r2SCAN run on phase III KNO3 (11-20) surface, 5.5 Å film finished: surface energy γ = 0.22 J m-2
PBE run on Ta2V3Si (10-10) surface (space group P63/mmc), 12.8 Å film finished: surface energy γ = 2.73 J m-2
PBEsol run on ordered In0.6Al0.4As (100) surface (space group Imm2), 4.2 Å film finished: surface energy γ = 0.54 J m-2
PET-OMAD-S (machine-learned potential) run on ordered Sc0.5Al0.5N (11-20) surface (space group P3m1), 10.0 Å film finished: surface energy γ = 1.49 J m-2
LDA run on AlN (110) surface (space group F-43m), 15.6 Å film (remark: doubtful: it includes the strain energy of another functional's geometry) finished: surface energy γ = 2.53 J m-2
LDA run on MgScPtSi (10-10) surface (space group P63mc), 7.5 Å film (remark: doubtful: it includes the strain energy of another functional's geometry) finished: surface energy γ = 1.84 J m-2
PBEsol run on La2Ni2In (100) surface (space group P4/mbm), 15.0 Å film finished: surface energy γ = 1.21 J m-2
PBEsol run on ordered PdGe0.5Si0.5 (100) surface (space group P21), 4.9 Å film finished: surface energy γ = 0.76 J m-2
PBEsol run on MnBi (10-10) surface (space group P63/mmc), 14.9 Å film (remark: doubtful: it includes the strain energy of another functional's geometry) finished: surface energy γ = 0.83 J m-2
PBEsol run on YNbO4 (100) surface (space group P21), 15.3 Å film finished: surface energy γ = 1.05 J m-2
rigid-ion Morse (force field) run on ordered Sn0.5Ge0.5O2 (100) surface (space group P-421m), 9.2 Å film finished: surface energy γ = 2.04 J m-2
LDA run on TiGeSi (001) surface (space group C2/c), 6.5 Å film (remark: doubtful: it includes the strain energy of another functional's geometry) finished: surface energy γ = 2.05 J m-2
r²SCAN+rVV10 run on AgPt3Au2 (space group C2), (100) surface, 9.3 Å film (remark: doubtful: it includes the strain energy of another functional's geometry) finished: surface energy γ = 1.58 J m-2
MACE-MPA-0 (machine-learned potential) run on Sr2PbO4-type Cd2SnO4 (010) surface, 14.9 Å film finished: surface energy γ = 0.83 J m-2
PBEsol run on MnCo (11-20) surface (space group P-6m2), 4.9 Å film (remark: doubtful) finished: surface energy γ = 3.78 J m-2
BLYP+D3(BJ) run on Zn2CdO3 (100) surface (space group Cmc21), 5.1 Å film (remark: doubtful: it includes the strain energy of another functional's geometry) finished: surface energy γ = 1.51 J m-2
PET-OMAD-S (machine-learned potential) run on PdPt (100) surface (space group P4/nmm), 6.9 Å film finished: surface energy γ = 2.00 J m-2
SCAN run on Nb (110) surface, 13.8 Å film (remark: doubtful: it includes the strain energy of another functional's geometry) finished: surface energy γ = 2.16 J m-2; vs lab value: Nb (Im-3m): mean surface energy 2.1 J/m² (high temperature, printed temperature unit doubtful)
SevenNet-l3i5 (machine-learned potential) run on Ga2Al2PN3 (110) surface (space group Fmm2), 9.5 Å film finished: surface energy γ = 1.33 J m-2
PBEsol run on rhombohedral Bi (11-20) surface (space group R-3m), 13.7 Å film (remark: doubtful: it includes the strain energy of another functional's geometry) finished: surface energy γ = 0.48 J m-2; vs lab value: Bi (phase not stated): mean surface energy 0.55 J/m² (523 K, approximate value)
PBEsol run on InGa2Al3N6 (010) surface (space group Cm), 14.4 Å film finished: surface energy γ = 2.08 J m-2
PBEsol run on Ta2O5 (010) surface (space group Pmmn), 13.0 Å film finished: surface energy γ = 0.77 J m-2
PET-OMAD-S (machine-learned potential) run on In2Ga (010) surface (space group Fmmm), 11.9 Å film (remark: doubtful) finished: surface energy γ = 0.43 J m-2
PBE run on wurtzite GaP (10-10) surface (space group P63mc), 6.7 Å film finished: surface energy γ = 0.62 J m-2; vs lab value: GaP (zinc-blende, F-43m): surface energy 1.9 J/m² ((110) face)